DFT results

| Compound | Symmetry | System | Theory | Remark | Result |
|---|---|---|---|---|---|
| step MoO2Br2* + Si* → MoO2Br* + SiBr* on Mo5Si3(110) with Si termination | - | - | r²SCAN+rVV10//rev-vdW-DF2 | this method puts whole depositions too far uphill | reaction energy (each species adsorbed separately) -0.49 eV |
| one Ar atom on free-standing graphene with a four-atom hole (one C and its three neighbours) | - | at the transition state for passing through | rev-vdW-DF2 on r²SCAN+rVV10 geometries | - | net spin moment 1.13 μB |
| GaN(10-10) slab with each top Ga terminated by a single NH2 and each top N by a single H | - | surface N atom (bonded to 2 H and Ga, and to Ga of the adsorbate; donating an H bond to N; level with the adsorbate-free surface's top heavy atom) beside the adsorbed product of the step N-H* + GaMe3 → N-GaMe2* + CH4, coverage 1.01 per nm² | HSE06 ΔSCF on r²SCAN+rVV10 geometries | its lab check passed, but had no case like this; the product may have lower forms | core-level N 1s binding energy (from the vacuum level of the adsorbate-free surface, calibrated to one measured line) 402.84 eV; core-level N 1s binding-energy shift (relative to the substrate's own line) 1.66 eV |
| BeO | P63mc | cleavage on the (10-10) plane, wurtzite structure | r2SCAN | this method missed its lab check; leaves out plastic flow and lattice trapping | Griffith mode-I fracture toughness (lowest over the crack front's directions) 1.08 MPa m^0.5; Griffith mode-I fracture toughness (highest over the crack front's directions) 1.09 MPa m^0.5 |
| reaction Cu(P(CH3)3)(Cp)* → Cu(P(CH3)3)* + (Cp)* on Al-terminated θ-CuAl2(001) precovered with 21.9 Cu per nm² | - | 1.83 nm² cell | r²SCAN+rVV10//rev-vdW-DF2 | the same calculation in rev-vdW-DF2 missed its lab check on clean surfaces' barriers; an adsorbate's ring lies on the surface, and has nearly left its metal; it may split as it lands; the layer has a lower arrangement that the search missed; the saddle has no imaginary mode on a rigid slab; the layer is metastable | activation barrier from the adsorbed reactant 0.01 eV |
| gas-phase protolysis Ta((CH3)3CN)(N(CH3)2)3 + (CH3)2NNH2 → Ta(CH3N(CH3)NH)((CH3)3CN)(N(CH3)2)2 + HN(CH3)2 | - | - | PW6B95-D3(BJ)//ωB97X-D3(BJ) | the same calculation in ωB97M-V missed its lab check on activation energies | activation enthalpy at 298 K (from separated reactants, singlet path) 17.4 kJ/mol |
| elementary step HI* → H* + I* on F/Ir(111) (F precoverage 13.6 nm⁻²) | - | 1.03 nm² cell | r²SCAN+rVV10//rev-vdW-DF2 | the same calculation in rev-vdW-DF2 missed its lab check on clean surfaces' barriers | reverse activation barrier from the separately adsorbed products 0.87 eV |
| quartz (SiO2) | P3221 | substitutional S impurity at the O site complexed with a substitutional Zr impurity at the Si site, in its lowest form at each charge | DD-r²SCAN | depends on the cell's size; not checked against measurements | relaxation volume (charge +2, Fermi level at the valence band top) 16.5 Å³; relaxation volume (charge +2, Fermi level at the conduction band bottom) 57.9 Å³; slope of the formation energy with tensile biaxial strain in the (001) plane (charge +2, Fermi level at the valence band top) -115 meV/%; slope of the formation energy with tensile strain under uniaxial stress along [100] (charge +2, Fermi level at the valence band top, minimum over orientations) -182 meV/%; slope of the formation energy with tensile strain under uniaxial stress along [100] (charge +2, Fermi level at the valence band top, maximum over orientations) 38 meV/% |
| HfZrO4 | Pc | substitutional Al impurity at the Zr site complexed with H at an interstitial site, net spin 0 μB at charge 0 and 1 μB at charge -1 | r2SCAN | one charge is never the lowest (negative U); one charge would lose its carrier to a band; from an extrapolated curve; such values missed their lab check | relaxation energy (charge -1, from the geometry of charge 0) 0.84 eV; Huang Rhys factor (charge -1, from the geometry of charge 0) 22 |
| InN (10-10) surface, otherwise clean | - | reaction GaCl2* → GaCl* + Cl* (decomposition of an adsorbed fragment; the group's Cl moves to a surface In atom that is three or more bonds from its site, and its Ga atom bonds to a surface N atom that is two bonds from its site) at two bonded surface atoms (In-H and N-GaCl2), 1.61 nm² cell | r²SCAN+rVV10 | this method missed its lab check on barriers; the surface rearranged as it relaxed | activation barrier (from the start of the path) 0.25 eV; reverse barrier 0.24 eV |
| the reactant complex of the gas-phase protolysis ScBr3 + CH3C(O)OH → Sc(CH3C(O)O)Br2 + HBr | - | singlet | ωB97X-D3(BJ) | - | Sc-Br distance (bond that the reaction breaks) 2.50 Å; Sc-Br Mayer bond order (bond that the reaction breaks) 0.85; H-O distance (bond that the reaction breaks) 1.00 Å; H-O Mayer bond order (bond that the reaction breaks) 0.86; Sc-O distance (bond that the reaction forms) 2.08 Å; Sc-O Mayer bond order (bond that the reaction forms) 0.39 |
| α-Ge | - | substitutional Al impurity complexed with Li at an interstitial site, at the measured lattice, charge 0, atom: Ge with 3 Ge at 2.44 to 2.48 Å, 1 Al at 2.48 Å and 1 Li at 2.80 Å, 2.5 Å from the defect | HSE06 ΔSCF on r²SCAN geometries | such values missed their lab check; one k-point can split like atoms by about 0.3 eV | core-level Ge 2p binding-energy shift (relative to the perfect crystal) -0.29 eV |